Computed values

The band of the wag of SiH2 bonded to two Si (one mode per cell) at the reacting site after the step Si2H6(g) → Si2H5* + H* (at an adatom and the nearest rest atom (bare Si and bare Si)) on clean Si(111)-2×2 with adatoms (1.5 nm² cell) was studied in rev-vdW-DF2 (remark: not checked against measurements; the product may have lower forms), where its infrared intensity (per cell, field normal to the surface) equals 34 km/mol.
Within rev-vdW-DF2, the band of the symmetric C-H stretch of CH3 bonded to Si (3 modes per cell) at the reacting site after the step O-H* + SiMe3(NMe2) → O-SiMe3* + HNMe2 on Ge(100)-(2×1), with one OH and one H on each dimer, and every OH on the same side of the row (1.3 nm² cell) (remark: not checked against measurements; the product may have lower forms) is found to have an infrared intensity (per cell, field normal to the surface) of 2.3 km/mol.
The band of the N-H stretch of hydrogen-bonded NH bonded to two Si (the higher in wavenumber of 2 such; one mode per cell) at the reacting site after the step N-H* + Si(nPr)Cl3 → N-Si(nPr)Cl2* + HCl on β-Si3N4(0001) with 6.0 NH2 and 6.0 NH per nm² (1.5 nm² cell) was studied in r2SCAN+rVV10 (remark: not checked against measurements; the product may have lower forms), where its infrared intensity (per cell, field normal to the surface) equals 19 km/mol.
Within r2SCAN+rVV10, the band of the wag of CH2 bonded to two C (one mode per cell) at the reacting site after the step O-H* + Si(nPr)Cl3 → O-Si(nPr)Cl2* + HCl on amorphous SiO2 surface model (OH coverage = 4.1 nm⁻²) (1.5 nm² cell) (remark: not checked against measurements; one small patch, and a learned potential made the glass; the product may have lower forms) is found to have an infrared intensity (per cell, field normal to the surface) of 0.9 km/mol.
The band of the in-plane vibration of H bonded to three Ru (the lower in wavenumber of 2 such; one mode per cell) at the reacting site after the step aniline → NHPh* + H* (aniline dissociates at a bond to H) on Ru(0001) (clean) (1.0 nm² cell) was studied in PBEsol (remark: not checked against measurements; the product may have lower forms), where its infrared intensity (per cell, field normal to the surface) equals 0.2 km/mol.
Within rev-vdW-DF2, the band of the bend of OH bonded to two Al (the 4th highest in wavenumber of 4 such; one mode per cell) at the reacting site after the step O-H* + MoOCl4 → O-MoOCl3* + HCl on hydroxylated α-Al2O3(0001) with a bridging OH density of 15.3 nm⁻² (1.4 nm² cell) (remark: not checked against measurements; the product may have lower forms; less sure, as it couples to atoms that were held) is found to have an infrared intensity (per cell, field normal to the surface) of 5.5 km/mol.
The band of the antisymmetric Mo-O stretch of O bonded to In and Mo (2 modes per cell) at the reacting site after the step O-H* + MoO2Cl2 → O-MoO2Cl* + HCl on hydroxylated bixbyite In2O3(111), with 3.4 bridging OH per nm² (1.8 nm² cell) was studied in PBEsol (remark: not checked against measurements; noisy force constants; the product may have lower forms), where its infrared intensity (per cell, field normal to the surface) equals 4.4 km/mol.
The band of the skeletal bend at Mo bonded to Cl, two O and Si (mixed with the Mo-Cl stretch of Cl bonded to Mo; one mode per cell) at the reacting site after the step Si-H* + MoO2Cl2 → Si-MoO2Cl* + HCl on H/Si0.5Ge0.5(100)-(2×1) with two H per dimer (one on each atom) (1.2 nm² cell) was studied in PBEsol (remark: not checked against measurements; one random arrangement of the alloy; the product may have lower forms), where its infrared intensity (per cell, field normal to the surface) equals 0.0 km/mol.
Within r2SCAN+rVV10, the band of the up-and-down vibration of H bonded to three Co (mixed with the in-plane vibration of H bonded to three Co; 16 modes per cell) on Co(0001), with a full layer of H in fcc hollows (0.8 nm² cell) (remark: not checked against measurements) is found to have an infrared intensity (per cell, field normal to the surface) of 6.1 km/mol.
Within rev-vdW-DF2, the band of the up-and-down vibration of H bonded to three Mo (mixed with the in-plane vibration of H bonded to three Mo; one mode per cell) at the reacting site before the step Cl* + H* → HCl (earlier: HCl dissociates at a bond to H) on Mo(110) (clean) (1.1 nm² cell) (remark: not checked against measurements) is found to have an infrared intensity (per cell, field normal to the surface) of 0.2 km/mol.
The band of the C-O stretch of CO bonded to Mo (the higher in wavenumber of 2 such; one mode per cell) at the reacting site after the step Mo(CO)6 → Mo(CO)5* + CO on hydroxylated m-HfO2(-111) (2.3 terminal OH and 2.3 μ-OH per nm²) (1.3 nm² cell) was studied in PBEsol (remark: not checked against measurements; the product may have lower forms), where its infrared intensity (per cell, field normal to the surface) equals 190 km/mol.
Within PBEsol, the band of the Si-H stretch of SiH bonded to two Ge and Si (one mode per cell) at the reacting site after the step GeH4(g) → GeH3* + H* (at the two atoms of one dimer (bare Si and bare Si)) on clean Si0.25Ge0.75(001)-2×1 (2.5 nm² cell) (remark: not checked against measurements; the product may have lower forms; rough, from few k-points) is found to have an infrared intensity (per cell, summed over both in-plane directions) of 43 km/mol.